Simulation summary

compound & system & method & remark & initial-state Ga 1s core-level binding energy shift relative to the Ga average in the defect-free film [eV] & initial-state Ga 1s core-level shift (CLS) from the same atom's binding energy in the pristine structure [eV] \\
\hline
a-InGaZnO4 (cooling rate 3 K/ps) & Ga atom (bonded to 5 O; to 4 O without the defect; 2.66 Å from the defect) at interstitial H (charge -1; as a hydroxyl; nearest metals Zn at 2.5 Å, Zn at 2.6 Å, Ga at 2.7 Å, Zn at 2.8 Å and Ga at 3.2 Å) & r2SCAN & not checked against measurements; a learned potential made the glass; metals trap two of the electrons, and in HSE06 such forms are almost never as stable as charge +1; includes a lasting rearrangement of the glass; without the cell's charged background, about 0.2 eV higher per unit of positive charge; with the core hole its sign may differ & 0.55 & 0.46 \\